First-principles data

compound, space group, case, theory, result, lab value
NbC2O4, Cm, -, r2SCAN+rVV10, magnetic moment 0.00 μB per atom, -
BaGe3, P6_3/mmc, -, r2SCAN, magnetic moment 0.00 μB per atom, -
ZnSn4O2(BO3)2, P-4, -, r2SCAN, heat of formation -1.71 eV/atom, -
Hf4Al3, P6/mmm, -, r2SCAN, mass density 9.89 g cm⁻³; energy relative to the most stable decomposition products -44 meV/atom; energy of cohesion 5.62 eV/atom; DOS at the Fermi level 0.33 per eV per atom, density = 9.844 g/cm³ (X-ray)
SrAcTl2, Amm2, -, PBEsol with the coupling to phonons, electronic specific heat coefficient γ 13.40 mJ/(mol K²), -
CeNiSi2, Cmcm, -, r2SCAN, mass density 6.25 g cm⁻³; energy relative to the most stable decomposition products -40 meV/atom; energy of cohesion 5.34 eV/atom; DOS at the Fermi level 0.94 per eV per atom, "density = 6.12 g/cm³ (CeNiSi2 type, X-ray density, X-ray diffraction)"
SrCdAsH, P3m1, -, r2SCAN, magnetic moment 0.00 μB per atom, -
TaPt, P4/mmm, -, PBEsol, electron-phonon resistivity at room temperature along the direction of highest conductivity 10.02 μΩ cm; ratio of the largest to the smallest principal resistivity 1.02; ρ_ph(77 K) from Ziman's resistivity formula 1.68 μΩ cm; temperature coefficient of the phonon-limited resistivity at room temperature 0.36 % per K; Drude scattering time τ at room temperature 11.2 fs; ħω_p (PBEsol) 6.58 eV, -
LaIr2Ge2, I4/mmm, -, linear response in PBEsol, electron-phonon coupling constant λ 0.26, -
Cu2HgSn3S8, R-3m, temperature: 300, "Boltzmann equation in PET-MAD, on a structure that the potential relaxed and DFT didn't", "average κ_L at room temperature (MLIP, BTE) 1.57 W/m-K; lattice contribution to the thermal conductivity at room temperature, maximum over all directions (Boltzmann transport, machine-learnt potential) 1.96 W/m-K; lattice thermal conductivity along the least conductive direction at room temperature (BTE, machine-learned potential) 0.78 W/m-K; κ_ph anisotropy ratio (max/min, 300 K, MLFF + BTE) 2.53; isotropic average of κ_l at room temperature in the absence of isotopic disorder (MLFF-based Boltzmann transport calculation) 1.58 W/m-K; mean relative phonon linewidth at room temperature (BTE, machine-learning potential) 3.1 %", -
PdAu3, I4/mmm, -, isotropic Eliashberg theory in PBEsol, superconducting critical temperature T_c from the isotropic Eliashberg equations 0.0 K, -
rock-salt ThC, Fm-3m, -, r2SCAN, magnetic moment 0.00 μB per atom, -
SrPo6Te2, P4/nmm, -, PBEsol, heat of formation -0.35 eV/atom, -
Dy2Sc3S6, C2/m, -, "r2SCAN, for the best-conducting or the mean polarisation", lowest plasmon excitation energy (polarization-averaged or polarized along the best-conducting direction) 2.08 eV, -
Li2CoAlO4, R-3m, temperature: 300, "Boltzmann equation in PET-MAD, on a structure that the potential relaxed and DFT didn't", "average κ_L at room temperature (MLIP, BTE) 16.89 W/m-K; lattice contribution to the thermal conductivity at room temperature, maximum over all directions (Boltzmann transport, machine-learnt potential) 22.83 W/m-K; lattice thermal conductivity along the least conductive direction at room temperature (BTE, machine-learned potential) 5.01 W/m-K; κ_ph anisotropy ratio (max/min, 300 K, MLFF + BTE) 4.56; isotropic average of κ_l at room temperature in the absence of isotopic disorder (MLFF-based Boltzmann transport calculation) 17.22 W/m-K; mean relative phonon linewidth at room temperature (BTE, machine-learning potential) 1.7 %", -
ZrCuSb, P63/mmc, -, "r2SCAN, from the optical spectrum", conduction-electron plasma energy 2.57 eV, -